{"formula": "(101̄1) rhombohedral ZrBr₂ surface", "sg": "R3̄", "case": "14.5 Å film", "xc": "vdW-DF-cx", "electron affinity χ [eV]": 4.2}
{"formula": "(110) tetragonal NbGaO₄ surface", "sg": "I4₁md", "case": "9.3 Å film", "xc": "DFT (PBEsol)", "electron affinity χ [eV]": 5.4}
{"formula": "CoPt5", "sg": "Cmmm", "xc": "DFT (PBEsol)", "heat of formation [eV per atom]": 0.0}
{"formula": "Mn5Si3-type Zr₅Si₃", "case": "Ga-on-Si substitution, 1 in 12", "xc": "hybrid DFT (HSE06)", "density of electronic states g(E) within roughly 0.4 eV on either side of the Fermi level [states/eV per atom]": 0.369}